First-principles data

Calculations on monoclinic AgAlP2S6 in P2/c with r2SCAN with the gap of HSE06, with independent particles yield a highest principal long-wave refractive index of 2.64 and an energy of the single oscillator that stands for its dispersion of 6.1 eV. With r2SCAN with the gap of HSE06, with independent particles, we obtain for cubic ordered Sr0.25Ca0.75Cl2 in Pm-3m a highest principal long-wave refractive index of 1.72 and an energy of the single oscillator that stands for its dispersion of 10.8 eV. Calculations on monoclinic Hf6Sn3SiO20 in P2/c (gap: G0W0) with r2SCAN with the gap of G0W0 from r2SCAN, with independent particles yield a highest principal long-wave refractive index of 1.98 and an energy of the single oscillator that stands for its dispersion of 11.4 eV. With r2SCAN+rVV10 with the gap of HSE06, with independent particles, we obtain for LiSiB6 in Imma a highest principal long-wave refractive index of 2.82 and an energy of the single oscillator that stands for its dispersion of 6.3 eV. Calculations on CdI2-type SiS2 in P-3m1 with r2SCAN with the gap of HSE06, with independent particles yield a highest principal long-wave refractive index of 2.69 and an energy of the single oscillator that stands for its dispersion of 6.8 eV. Calculations on rhombohedral MoSe2 in R3m with r2SCAN with the gap of HSE06, with independent particles yield a highest principal long-wave refractive index of 3.89 and an energy of the single oscillator that stands for its dispersion of 3.7 eV. Calculations on monoclinic Ca3Lu2Ta2Mo3O20 in P2/c with r2SCAN with the gap of HSE06, with independent particles yield a highest principal long-wave refractive index of 2.07 and an energy of the single oscillator that stands for its dispersion of 9.3 eV. Calculations on tetragonal SrBi2Ta2O9 with r2SCAN with the gap of HSE06, with independent particles yield a highest principal long-wave refractive index of 2.26 and an energy of the single oscillator that stands for its dispersion of 8.0 eV. With r2SCAN+rVV10 with the gap of HSE06, with independent particles, we obtain for orthorhombic Li2C2 in Immm a highest principal long-wave refractive index of 2.04 and an energy of the single oscillator that stands for its dispersion of 7.4 eV. With r2SCAN+rVV10 with the gap of HSE06, with independent particles, we obtain for tetragonal CdBeTe2 in I-42d a highest principal long-wave refractive index of 2.71 and an energy of the single oscillator that stands for its dispersion of 5.2 eV. Calculations on cubic ordered Ga0.5Al1.5O3 in Ia-3 with r2SCAN with the gap of HSE06, with independent particles yield a highest principal long-wave refractive index of 1.75 and an energy of the single oscillator that stands for its dispersion of 13.4 eV. With r2SCAN with the gap of HSE06, with independent particles, we obtain for AlSiS3 in Cmc21 a highest principal long-wave refractive index of 2.60 and an energy of the single oscillator that stands for its dispersion of 6.5 eV.